Calculations on a Si atom (bonded to 2 Si at 2.36 to 2.50 Å and 1 Ge at 2.40 Å; 2.0 Å from the defect's centre; 3.5 Å into the Si0.5Ge0.5 from the interface) at a Si vacancy (charge 0; 4.9 Å into the Si0.5Ge0.5 from the interface) in a stack of pseudomorphic Si₀.₅Ge₀.₅ layer on the Si(001) substrate with HSE06 ΔSCF (remark: atoms' shifts narrowly missed their lab check; one small model of the interface; the frozen core made Si's shifts 12% too large in test molecules) yield a Si 2p core-level shift (CLS) from the mean binding energy inside the Si₀.₅Ge₀.₅ in the absence of the defect of 0.17 eV.
With r²SCAN ΔSCF on HSE06 geometries, we obtain for a Si atom (bonded to 3 Si at 2.35 to 2.42 Å; 3.5 Å from the defect's centre; 6.8 Å into the Si from the other interface) at a Si vacancy (charge -2; 8.6 Å into the Si from the interface) in a stack of SiO₂ layer on the (110) surface of silicon (remark: atoms' shifts narrowly missed their lab check; one small model of the interface; the frozen core made Si's shifts 12% too large in test molecules) a Si 2p chemical shift relative to the same atom in the absence of the defect of -1.07 eV.
With PBEsol ΔSCF on r²SCAN geometries, we obtain for a Zr atom occupying an Al lattice site paired with a Si atom occupying an Al lattice site in alpha-Al₂O₃ (space group R3̄c) (charge -2, atom: Si with 3 O at 1.93 Å and 1 Al at 2.37 Å, part of the defect) (remark: such values missed their lab check; the frozen core may make Si's shifts 10 to 20% too large) a Si 2p core-level binding energy shift relative to substitutional Si on the Al site in charge state +1 of -5.42 eV.
With PBEsol ΔSCF on HSE06 geometries, we obtain for a Si atom (bonded to 1 H at 1.48 Å and 3 O at 1.62 to 1.64 Å; bonded to the added H; 0.8 Å into the amorphous SiO2 from the interface) at an O vacancy with added H (charge +1; 0.1 Å into the amorphous SiO2 from the interface) in a stack of a-SiO₂/a-InGaZnO₄ stack (model 2) (remark: atoms' shifts narrowly missed their lab check; one small model of the interface; includes a wider rearrangement of the stack; the frozen core made Si's shifts 12% too large in test molecules) a ΔBE(Si 2p) vs. the interior mean of defect-free amorphous SiO₂ of -0.67 eV, an initial-state contribution to the Si 2p core-level shift relative to the mean line position inside defect-free amorphous SiO₂ of -0.26 eV and a final-state contribution to the Si 2p core-level shift relative to the mean line inside defect-free amorphous SiO₂ of -0.41 eV.
With HSE06 ΔSCF, we obtain for a Si atom (bonded to 3 N at 1.71 to 1.75 Å; 1.8 Å from the defect's centre; 1.6 Å into the amorphous Si3N4 from the interface at the metal face (0001) of Al0.25Ga0.75N) at an N vacancy (charge +1; 1.2 Å into the amorphous Si3N4 from the interface at the metal face (0001) of Al0.25Ga0.75N) in a stack of Si₃N₄/Al₀.₂₅Ga₀.₇₅N (polar faces) (remark: atoms' shifts narrowly missed their lab check; one small model of the interface; the frozen core made Si's shifts 12% too large in test molecules) a Si 2p chemical shift relative to the same atom in the absence of the defect of 0.58 eV.
With r²SCAN ΔSCF on HSE06 geometries, we obtain for a Si atom (bonded to 4 O at 1.56 to 1.76 Å; 3.8 Å from the defect's centre; 0.3 Å into the amorphous Al2O3 from the interface) at an O vacancy with added 2 H (charge +4; 2.4 Å into the amorphous Al2O3 from the interface) in a stack of a-Al₂O₃-coated a-SiO₂ (remark: atoms' shifts narrowly missed their lab check; one small model of the interface; includes a wider rearrangement of the stack; an unsure alignment; atoms move off their sites; the passivant doesn't stay bonded at the defect; the frozen core made Si's shifts 12% too large in test molecules; includes this model's interface dipole) a ΔBE(Si 2p) vs. the interior mean of defect-free amorphous SiO₂ of 1.63 eV.
Calculations on a Si atom occupying a Ga lattice site paired with a Cu atom occupying a Ga lattice site in GaAs (charge -1, atom: Si with 4 As at 2.37 to 2.41 Å, part of the defect) with PBEsol ΔSCF on r²SCAN geometries (remark: such values missed their lab check; one k-point can split like atoms by about 0.3 eV; the frozen core may make Si's shifts 10 to 20% too large; less sure, as charge may have moved towards the hole) yield a Si 2p core-level binding energy shift relative to substitutional Si on the Ga site in charge state +1 of -0.56 eV.
Calculations on a Si atom (bonded to 4 O at 1.61 to 1.62 Å; 4.3 Å into the amorphous SiO2 from the electrode's outer plane) in a stack of a-SiO₂ with Pt(111) top and bottom electrodes with r²SCAN ΔSCF (remark: atoms' shifts narrowly missed their lab check; one small model of the interface; the stack has a lower, rebuilt form; the shift's zero is unsure by a few tenths of an eV; the frozen core made Si's shifts 12% too large in test molecules) yield a Si 2p BE shift (reference: mean peak position in amorphous SiO₂, 3–5.5 Å from the metal) of 0.35 eV.